{"formula": "dicalcium nitride", "sg": "R-3m", "case": "at 2 GPa", "xc": "PBEsol", "change in volume [%]": -5.136}
{"formula": "rutile-type ruthenium(IV) oxide", "case": "at 1.5 GPa", "xc": "PBEsol", "change in volume [%]": -0.529}
{"formula": "rorisite (CaFCl)", "sg": "P4/nmm", "case": "at 6 GPa", "xc": "PBEsol", "change in volume [%]": -7.833}
{"formula": "rhombohedral potassium niobium oxide", "case": "at 6 GPa", "xc": "PBEsol", "change in volume [%]": -3.712}